First-principles data

Q: What does PBEsol+D3(BJ) give for In2Ga2PAs2Sb (space group Pmm2) (-1.6% uniaxial strain along [001])?
A: The energy relative to the unstrained cell is 1.139 meV/atom and the uniaxial stress, positive in tension is -0.821 GPa.

Q: What does DFT (PBE) give for InGaSb2 (space group P3m1) (remark: doubtful)?
A: The shear modulus (Hill average) is 22.42 GPa, the Young's modulus (Hill average) is 56.56 GPa, the elastic constant C11 is 71.36 GPa, the elastic constant C12 is 26.09 GPa, the elastic constant C13 is 18.68 GPa and the elastic constant C33 is 86.43 GPa.

Task: estimate the PET-MAD-S 1.6+D3(BJ) (machine-learned potential) result for HgZnS$_{2}$ (space group Cm) ((001) in-plane biaxial strain of +0.8%).
Answer: volume 22 Å³/atom

Q: What does DFT (PBE) give for Co$_{2}$Ni$_{2}$GeSi$_{3}$ (space group Pm) ((001) in-plane biaxial strain of -3%)?
A: The density of states within about 0.2 eV of the Fermi level is 0.386 states/eV per atom, the energy relative to the unstrained cell is 21.74 meV/atom and the mean in-plane stress, positive in tension is -9.569 GPa.

Q: What does SevenNet-l3i5 (machine-learned potential) give for ScPb$_{2}$TaO$_{6}$ (space group Amm2)?
A: The lowest optical phonon at the zone centre (negative if imaginary) is 41.50 cm⁻¹.

Q: What does PET-OMat-S (machine-learned potential) give for LaYFe$_{2}$O$_{6}$ (space group P4/mmm)?
A: The volume is 12 Å³/atom.

Task: estimate the DFT (LDA) result for Pt$_{2}$Se$_{3}$Te (space group P-3m1) (remark: doubtful: it includes the strain energy of another functional's geometry).
Answer: energy of formation -0.4 eV/atom

Q: What does DFT (LDA) give for Fe3NiB2 (space group Fmm2) (-1% biaxial strain in the (001) plane)?
A: The longest distance from Fe to its first shell of neighbours is 2.667 Å and the strain normal to the (001) plane is 1.094 %.

Task: estimate the PET-OMAD-S+D3(BJ) (machine-learned potential) result for BaCaTi$_{2}$O$_{6}$ (space group Fm-3m).
Answer: volume 12 Å³/atom

Q: What does PBE+D3(BJ) give for W$_{3}$ZrSe$_{8}$ (space group Pmm2) (under uniaxial strain of -1% in the [001] direction)?
A: The density of states within about 0.4 eV of the Fermi level is 0.324 states/eV per atom, the energy relative to the unstrained cell is 1.152 meV/atom and the uniaxial stress, positive in tension is -1.652 GPa.

Task: estimate the DFT (PBE) result for FeS2 (space group Pnnm) (on the lattice of FeSe2) (remark: doubtful).
Answer: calculated smallest direct gap 0.638 eV

Q: What does PBE+D3(BJ) give for ReSSe (space group P-6m2)?
A: The density of states within about 0.2 eV of the Fermi level is 0.849 states/eV per atom, the shear modulus (Hill average) is 30.07 GPa, the Young's modulus (Hill average) is 70.64 GPa, the elastic constant C11 is 82.54 GPa, the elastic constant C12 is -6.73 GPa and the elastic constant C13 is 26.63 GPa.